CsCaBiI₆ [P312] by r²SCAN+rVV10 -> DOS-weighted average of E − E_VBM over occupied I 5p states -0.97 eV
KLuO₂ [R-3m] by r2SCAN -> CBM effective mass 0.64 m₀